Within hybrid DFT (HSE06), a chromium atom occupying a boron lattice site in BN [F-43m] (charge -2, spin 5/2, about Td symmetry, nucleus: Cr with 4 N at 1.88 Å, part of the defect and with the most spin) (remark: transition-metal guests' couplings missed their lab check; the orbital term is left out, and may be large) is found to have a smallest-magnitude principal value of the ⁵³Cr hyperfine tensor of 13.7 MHz, an intermediate-magnitude principal value of the ⁵³Cr hyperfine tensor of 13.7 MHz, a ⁵³Cr principal hyperfine coupling constant (largest in magnitude) of 13.7 MHz and a core-polarisation term in a<sub>iso</sub>(⁵³Cr) of 38.5 MHz.